| compound | symmetry | system | theory | remark | result |
|---|---|---|---|---|---|
| In8As5Sb3 | Pm | cadmium substituting for indium (site 8 of 8), 1 out of 16 | HSE06 | - | calculated energy gap between occupied and unoccupied states 0.000 eV |
| Cd3ZnSe3Te | Cm | - | GGA-PBEsol | - | effective mass of electrons 0.06 m0 |
| Hf4Fe | I4/m | - | MGGAC | - | density of states within about 0.2 eV of the Fermi energy 0.908 states/eV per atom; spin polarization near the Fermi level 1.37 %; largest atomic spin magnetic moment 0.984 μB |
| Rb2TlInI4 | P2/m | selenium substituting for iodine (next to 2 In, 3 Rb and 1 Tl), 1 out of 16 | r2SCAN+rVV10 | - | total spin magnetic moment of the cell 1 μB; largest atomic spin magnetic moment 0.226 μB |
| In2Ga3P2Sb3 | Cm | - | GGA-PBEsol | - | formation enthalpy -0.1 eV per atom |
| Co2PtNi3 | C2/m | neutral platinum-on-cobalt antisite (next to 6 Co and 6 Ni), pure-element reservoirs, 36-atom supercell | GGA-PBEsol | - | formation energy -0.3 eV |
| AgHg2InSe4 | I-42m | neutral Se interstitial, 32-atom cell | GGA-PBEsol | - | maximum change in position of a host atom 1.099 Å |
| CrNi6Sb | P4/mmm | - | r2SCAN+rVV10 | - | largest atomic spin magnetic moment 2.665 μB |
| Ba3Hf2ZrO9 | P-3m1 | Bi substituting for Hf, 1 in 6 | r²SCAN | - | cell parameter a 5.953 Å; length of lattice vector c 7.288 Å; doped-site bond distance d_avg, averaged over the 6 nearest neighbours 2.195 Å; relative change in volume per atom 1.630 % |
| CoSb2-type IrN2 (001) | - | 6.9 Å thick layer | MACE-MPA-0 (machine-learned potential) | doubtful | surface energy per unit area 0.6 J m-2 |
| CaZr5N6 | - | (010)-oriented slab, ~15 Å slab cut parallel to the {110} planes of the cubic parent structure | GGA-PBEsol | - | cell parameter a 5.614 Å; lattice parameter b 5.617 Å; average nearest-neighbor distance 2.212 Å; vertical height h between the lowest and highest atoms 12.88 Å |
| In7As3Sb4 | C2/m | mercury substituting for indium (next to 1 As and 5 Sb), 1 out of 21 | rev-vdW-DF2 | doubtful: it includes the strain energy of another functional's geometry | substitutional energy 0.4 eV |
| Co2Ge | P4/nmm | aluminum substituting for germanium, 1 out of 8 | r²SCAN | - | density of states within about 0.4 eV of the Fermi energy 0.752 states/eV per atom; spin polarization near the Fermi level -47.67 %; total spin magnetic moment of the cell 19.43 μB; largest atomic spin magnetic moment 1.438 μB |
| TaTi4Nb4 | Fmm2 | - | PET-MAD-S 1.6 (machine-learned potential) | - | formation enthalpy 0.1 eV per atom |
| SbAsTe3 | Pnma | free-standing 2D crystal, 3L | r2SCAN+D3(BJ)-ATM | - | cleavage energy 0.3 J m-2 |
| BeAg2Cl4 | I-42m | - | r²SCAN | - | effective mass of electrons 0.41 m0 |